Computed values

DFT (LDA) gives Na2ScInI4Br2 (space group P-1) an effective mass of electrons of 0.72 m₀.
SOGGA gives cubic Ba3MgGe2 (space group No. 224) (remark: doubtful: it includes the strain energy of another functional's geometry) a formation enthalpy of -0.26 eV/atom.
DFT-HSE06 predicts that tetragonal Zn2GeTe4 (space group No. 121) (+0.75% [100] uniaxial strain) has an average volume per atom of 31.4 A^3/atom.
rVV10 gives monoclinic IrSnSe4 (space group No. 12) (+1.6% equibiaxial strain in (100)) an average DOS within approximately ±0.2 eV of the Fermi level of 0.688 states/eV per atom, a ΔE vs. the undeformed cell of 4.939 meV atom⁻¹ and a mean in-plane stress (negative in compression) of 2.005 GPa.
PBEsol+SOC gives tetragonal Cs2MoOBr5 (space group No. 107) a largest on-site spin moment of 0.802 Bohr magnetons and a maximum absolute local orbital moment of 0.023 Bohr magnetons.
SOGGA predicts that tetragonal ZnHg2Te3 (space group No. 119) has a G_H of 16.51 GPa, a Young's modulus (Voigt–Reuss–Hill average) of 44.24 GPa, a C11 of 71.94 GPa, a C12 of 26.80 GPa, a C13 of 39.56 GPa and a C33 of 59.05 GPa.
DFT-PBEsol gives tetragonal ordered Na0.5Li0.5InSe2 (space group No. 82) (fixed NaLiGa2Se4 cell) (remark: without LO-TO splitting) a maximum zone-center phonon frequency (no LO-TO splitting) of 384 cm-1.
DFT (LDA) predicts that orthorhombic ZnSiAsP (space group No. 24) has a theoretical band-gap energy of 0.96 eV.
DFT-r2SCAN gives tetragonal SrRu2Ge2 (space group No. 139) an average DOS within approximately ±0.4 eV of the Fermi level of 0.451 states/eV per atom.
DFT-r2SCAN gives hexagonal TiAs (space group No. 187) an average DOS within approximately ±0.2 eV of the Fermi level of 0.312 states/eV per atom, a mean carrier speed at the Fermi energy of 3.546 10⁵ m/s, a spin polarization P close to the Fermi level of 15.66 % and a largest on-site spin moment of 0.700 Bohr magnetons.
rVV10 predicts that tetragonal BaMnSn (space group No. 129) has a magnetic moment per atom of 0.00 Bohr magnetons per atom.
DFT-r2SCAN predicts that Pt2InF8 (space group C2/m) has a shortest bond length from Pt to its first coordination sphere of 1.934 Å and a largest Pt–ligand distance in the first coordination shell of 2.018 Å.